{"formula": "scheelite-type SrZnF4 (001)/cubic GaAs (110), lattice match 2", "xc": "r2SCAN+rVV10", "work of separation (WoS) [J m⁻²]": 0.742, "smallest cross-interface atomic separation [Å]": 1.94, "potential step due to the interface dipole [eV]": -0.367}
{"formula": "cubic RhSi (110)/orthorhombic ZrTe5 (021)", "xc": "r2SCAN+rVV10", "work of separation (WoS) [J m⁻²]": 0.781, "smallest cross-interface atomic separation [Å]": 2.56, "contact potential difference Φ(RhSi) − Φ(ZrTe5) [eV]": 0.484}
{"formula": "CaFe2O4-type SrIn2O4 (001)/cubic Si (111)", "xc": "r2SCAN+rVV10", "work of separation (WoS) [J m⁻²]": 2.18, "smallest cross-interface atomic separation [Å]": 1.71, "potential step due to the interface dipole [eV]": -1.50}
{"formula": "tetragonal InGaAs2 (100) [zincblende (110)]/orthorhombic ScAlN2 (010) [wurtzite (10-10)]", "xc": "r2SCAN+rVV10", "work of separation (WoS) [J m⁻²]": 1.30, "smallest cross-interface atomic separation [Å]": 2.19, "potential step due to the interface dipole [eV]": 2.20}